Calculated properties

Q: What does LAK on r2SCAN geometries give for a Zn atom (bonded to 4 O; 3.63 Å from the defect) at an O vacancy (charge +2; the missing O was bonded to 1 Ga and 2 Zn; nearest metals Zn at 2.0 Å, Zn at 2.7 Å, Ga at 2.7 Å, Zn at 2.8 Å and Zn at 3.0 Å) in Ga-Zn-O in the amorphous phase (Ga:Zn at. ratio 1:5) (remark: such values missed their lab check; a learned potential made the glass; includes a lasting rearrangement of the glass)?
A: The quadrupole coupling C_Q of ⁶⁷Zn is 41.5 MHz.

Q: What does HSE06 on r2SCAN geometries give for a Zn atom (bonded to 4 O and 1 H; to 5 O without the defect; 1.76 Å from the defect) at an O vacancy holding one H (charge +1; as H on metal; the missing O was bonded to 1 In, 2 Ga and 1 Zn; nearest metals Ga at 1.8 Å, Zn at 2.1 Å, Ga at 2.3 Å, In at 2.4 Å and Ga at 3.5 Å) in amorphous indium gallium zinc oxide with an atomic ratio of In:Ga:Zn = 1:4:1 (remark: such values missed their lab check; a learned potential made the glass)?
A: The quadrupole coupling C_Q of ⁶⁷Zn is 21.6 MHz.

Q: What does r²SCAN give for a Zn atom (bonded to 5 O; 3.83 Å from the defect) at an O vacancy (charge +2; the missing O was bonded to 4 Zn; nearest metals Zn at 2.1 Å, Zn at 2.4 Å, Zn at 2.5 Å, Zn at 3.1 Å and Zn at 3.2 Å) in amorphous In-Zn oxide (In:Zn = 1:5) (remark: such values missed their lab check; a learned potential made the glass; includes a lasting rearrangement of the glass)?
A: The quadrupole coupling C_Q of ⁶⁷Zn is 16.4 MHz and the field-gradient asymmetry η is 0.69.

Q: What does r²SCAN give for a Zn atom (bonded to 5 O at 1.96 to 2.33 Å) in amorphous indium gallium zinc oxide with an atomic ratio of In:Ga:Zn = 1:3:6 (defect-free quenched configuration #5) (remark: such values missed their lab check; a learned potential made the glass)?
A: The quadrupole coupling C_Q of ⁶⁷Zn is 11.7 MHz and the field-gradient asymmetry η is 0.32.

Task: estimate the r²SCAN result for a Zn atom (bonded to 4 O; 2.65 Å from the defect) at interstitial H (charge -1; as a hydroxyl; nearest metals Zn at 2.4 Å, Zn at 2.4 Å, Zn at 2.6 Å, Zn at 2.7 Å and Zn at 3.2 Å) in Ga-Zn-O in the amorphous phase (Ga:Zn at. ratio 1:1) (remark: such values missed their lab check; a learned potential made the glass; metals trap two of the electrons; includes a lasting rearrangement of the glass).
Answer: quadrupole coupling C_Q of ⁶⁷Zn 20.4 MHz and field-gradient asymmetry η 0.05

Task: estimate the HSE06 on r2SCAN geometries result for a Zn atom (bonded to 4 O at 1.88 to 2.18 Å) in In-Zn-O in the amorphous phase (In:Zn at. ratio 1:1) (defect-free quenched configuration #6) (remark: such values missed their lab check; a learned potential made the glass).
Answer: quadrupole coupling C_Q of ⁶⁷Zn 34.9 MHz

Q: What does r²SCAN give for a Zn atom (bonded to 4 O; 3.98 Å from the defect) (the higher in coupling of 2 such) at an O vacancy holding one H (charge -1; as H on metal; the missing O was bonded to 1 Ga and 2 Zn; nearest metals Zn at 1.2 Å, Zn at 1.8 Å, Ga at 1.9 Å, Zn at 3.3 Å and Ga at 3.8 Å) in low-density a-InGaZnO4 (ρ = 5.53 g/cm³) (remark: such values missed their lab check; a learned potential made the glass; it may ionize in a larger cell; metals trap two of the electrons, and in HSE06 such forms are almost never as stable as charge +1)?
A: The quadrupole coupling C_Q of ⁶⁷Zn is 25.9 MHz and the field-gradient asymmetry η is 0.49.

Q: What does HSE06 on r2SCAN geometries give for a Zn atom (bonded to 4 O at 1.86 to 1.98 Å) in amorphous In-Ga-Zn oxide (In:Ga:Zn = 5:1:6) (defect-free, quenched sample 5) (remark: such values missed their lab check; a learned potential made the glass)?
A: The quadrupole coupling C_Q of ⁶⁷Zn is -14.1 MHz.

Q: What does r²SCAN give for a Zn atom (bonded to 4 O; 2.73 Å from the defect) at an O vacancy holding one H (charge -1; as H on metal; the missing O was bonded to 2 In and 1 Zn; nearest metals Zn at 1.9 Å, In at 2.1 Å, In at 2.2 Å, Zn at 2.6 Å and Zn at 2.9 Å) in In-Zn-O in the amorphous phase (In:Zn at. ratio 1:3) (remark: such values missed their lab check; a learned potential made the glass; it may ionize in a larger cell; metals trap two of the electrons, and in HSE06 such forms are almost never as stable as charge +1)?
A: The quadrupole coupling C_Q of ⁶⁷Zn is -23.7 MHz and the field-gradient asymmetry η is 0.62.

Task: estimate the HSE06 on r2SCAN geometries result for a Zn atom (bonded to 4 O; 3.98 Å from the defect) (the lower in coupling of 2 such) at an O vacancy (charge +2; the missing O was bonded to 3 In and 1 Zn; nearest metals In at 2.2 Å, Zn at 2.4 Å, In at 2.4 Å, In at 2.5 Å and Zn at 2.8 Å) in amorphous In-Ga-Zn oxide (In:Ga:Zn = 2:1:3) (remark: such values missed their lab check; a learned potential made the glass).
Answer: quadrupole coupling C_Q of ⁶⁷Zn 22.1 MHz

Task: estimate the HSE06 on r2SCAN geometries result for a Zn atom (bonded to 4 O; 3.67 Å from the defect) at an O vacancy (charge +2; the missing O was bonded to 2 Ga and 1 Zn; nearest metals Ga at 2.0 Å, Ga at 2.4 Å, Zn at 2.9 Å, Ga at 3.0 Å and Zn at 3.7 Å) in Ga-Zn-O in the amorphous phase (Ga:Zn at. ratio 2:1) (remark: such values missed their lab check; a learned potential made the glass; includes a lasting rearrangement of the glass; the sign means little, as η is near 1).
Answer: quadrupole coupling C_Q of ⁶⁷Zn -24.3 MHz

Q: What does LAK on r2SCAN geometries give for a Zn atom (bonded to 5 O; 3.80 Å from the defect) at interstitial H (charge -1; as H on metal; nearest metals Zn at 1.6 Å, Zn at 2.0 Å, Zn at 2.4 Å, Ga at 2.5 Å and Ga at 2.9 Å) in Ga-Zn-O in the amorphous phase (Ga:Zn at. ratio 1:2) (remark: such values missed their lab check; a learned potential made the glass; usually not the lowest form at this charge; includes a lasting rearrangement of the glass)?
A: The quadrupole coupling C_Q of ⁶⁷Zn is -9.2 MHz.

Task: estimate the HSE06 on r2SCAN geometries result for a Zn atom (bonded to 4 O; to 3 O without the defect; 3.75 Å from the defect) at interstitial H (charge -1; as H on metal; nearest metals Zn at 1.6 Å, Zn at 1.7 Å, In at 2.8 Å, Zn at 2.8 Å and Zn at 3.3 Å) in In-Zn-O in the amorphous phase (In:Zn at. ratio 1:2) (remark: such values missed their lab check; a learned potential made the glass; usually not the lowest form at this charge).
Answer: quadrupole coupling C_Q of ⁶⁷Zn -22.2 MHz

Task: estimate the HSE06 on r2SCAN geometries result for a Zn atom (bonded to 4 O; 3.49 Å from the defect) at an O vacancy holding one H (charge +1; as H on metal; the missing O was bonded to 2 Ga and 2 Zn; nearest metals Ga at 1.8 Å, Ga at 1.9 Å, Zn at 2.5 Å, Zn at 2.7 Å and Zn at 3.3 Å) in amorphous indium gallium zinc oxide with an atomic ratio of In:Ga:Zn = 1:1:4 (remark: such values missed their lab check; a learned potential made the glass; includes a lasting rearrangement of the glass).
Answer: quadrupole coupling C_Q of ⁶⁷Zn 14.3 MHz

Task: estimate the LAK on r2SCAN geometries result for a Zn atom (bonded to 4 O; 3.74 Å from the defect) at interstitial H (charge -1; as a hydroxyl; nearest metals Ga at 2.3 Å, Ga at 2.4 Å, Ga at 2.6 Å, Zn at 2.7 Å and Ga at 3.1 Å) in amorphous Ga-Zn oxide (Ga:Zn = 5:1) (remark: such values missed their lab check; a learned potential made the glass; metals trap two of the electrons).
Answer: quadrupole coupling C_Q of ⁶⁷Zn 36.0 MHz

Task: estimate the r²SCAN result for a Zn atom (bonded to 3 O at 1.88 to 1.94 Å) in amorphous indium gallium zinc oxide with an atomic ratio of In:Ga:Zn = 3:1:1 (defect-free quenched configuration #5) (remark: such values missed their lab check; a learned potential made the glass).
Answer: quadrupole coupling C_Q of ⁶⁷Zn 48.4 MHz and field-gradient asymmetry η 0.44

Task: estimate the r²SCAN result for a Zn atom (bonded to 4 O; 3.85 Å from the defect) at interstitial H (charge -1; as H on metal; nearest metals Zn at 1.7 Å, In at 1.9 Å, Zn at 2.8 Å, Zn at 3.0 Å and Zn at 3.4 Å) in amorphous In-Zn oxide (In:Zn = 2:1) (remark: such values missed their lab check; a learned potential made the glass; usually not the lowest form at this charge; includes a lasting rearrangement of the glass).
Answer: quadrupole coupling C_Q of ⁶⁷Zn 25.9 MHz and field-gradient asymmetry η 0.88

Q: What does HSE06 on r2SCAN geometries give for a Zn atom (bonded to 4 O at 1.87 to 2.01 Å) in amorphous In-Ga-Zn oxide (In:Ga:Zn = 1:3:2) (defect-free, quenched sample 8) (remark: such values missed their lab check; a learned potential made the glass)?
A: The quadrupole coupling C_Q of ⁶⁷Zn is -26.3 MHz.

Task: estimate the HSE06 on r2SCAN geometries result for a Zn atom (neighbours O at 1.82, 1.90 and 1.92 Å; nearest metal In at 3.01 Å; 2.4 Å from the defect) at an O vacancy (charge +2; the missing O was bonded to 2 In and 1 Zn; nearest metals In at 2.3 Å, Zn at 2.4 Å, In at 2.6 Å, Zn at 2.9 Å and In at 3.1 Å) in amorphous indium gallium zinc oxide with an atomic ratio of In:Ga:Zn = 4:1:1 (remark: such values missed their lab check; a learned potential made the glass).
Answer: quadrupole coupling C_Q of ⁶⁷Zn 53.5 MHz and field-gradient asymmetry η 0.48

Task: estimate the HSE06 on r2SCAN geometries result for a Zn atom (bonded to 4 O at 1.93 to 2.02 Å) in amorphous indium gallium zinc oxide with an atomic ratio of In:Ga:Zn = 1:2:1 (defect-free quenched configuration #6) (remark: such values missed their lab check; a learned potential made the glass).
Answer: quadrupole coupling C_Q of ⁶⁷Zn -14.0 MHz

Task: estimate the HSE06 on r2SCAN geometries result for a Zn atom (bonded to 5 O; to 4 O without the defect; 2.46 Å from the defect) at interstitial H (charge -1; as a hydroxyl; nearest metals Ga at 2.3 Å, Zn at 2.5 Å, Zn at 2.8 Å, Ga at 2.9 Å and In at 2.9 Å) in amorphous indium gallium zinc oxide with an atomic ratio of In:Ga:Zn = 2:3:1 (remark: such values missed their lab check; a learned potential made the glass; it may ionize in a larger cell; metals trap two of the electrons, and in HSE06 such forms are almost never as stable as charge +1).
Answer: quadrupole coupling C_Q of ⁶⁷Zn 23.1 MHz

Q: What does LAK on r2SCAN geometries give for a Zn atom (bonded to 4 O; 3.35 Å from the defect) at an O vacancy with one H 3.0 Å away (charge -1; as H on metal; the missing O was bonded to 1 Ga and 2 Zn; the metals nearest to the vacant site are Ga at 1.6 Å, Zn at 1.7 Å, Zn at 2.0 Å, Zn at 3.0 Å and Zn at 3.2 Å) in amorphous indium gallium zinc oxide with an atomic ratio of In:Ga:Zn = 5:1:3 (remark: such values missed their lab check; a learned potential made the glass; it may ionize in a larger cell; metals trap two of the electrons, and in HSE06 such forms are almost never as stable as charge +1)?
A: The quadrupole coupling C_Q of ⁶⁷Zn is 17.2 MHz.